Simulation summary

formula	space group	case	theory	result
Ti₂Zr₂O	#123	+0.8% (110) biaxial strain	WC	DOS within ~0.2 eV of EF 1.107 states/eV per atom
LiMgPtAs	F-43m	-	GGA-PBEsol	DOS within ~0.2 eV of EF 0.146 states/eV per atom; modulus of rigidity (Hill average) 27.80 GPa; Hill Young's modulus EH 76.27 GPa; C11 111.6 GPa; C12 92.79 GPa; C44 55.23 GPa
B19 WIr	-	sheared by +2.25% between the [001] and [100] axes	GGA-PBEsol	DOS within ~0.2 eV of EF 0.611 states/eV per atom; average Fermi velocity 5.511 10⁵ m/s; E_strained − E_unstrained 4.335 meV/atom; shear stress σs 4.190 GPa
Al₂Cu	#164	-	MS1	DOS within ~0.2 eV of EF 0.294 states/eV per atom